Calculated properties

- film of YPt2 on AlGaSb2 (110): DFT (r2SCAN) areal energy density of the interface 0.32 J/m2